First-principles data

According to PBE+D3(BJ), ordered Hg0.5Zn0.5S0.75Se0.25 (space group P3m1, trigonal) (remark: doubtful: it includes the strain energy of another functional's geometry) has an enthalpy of formation of -0.45 eV/atom.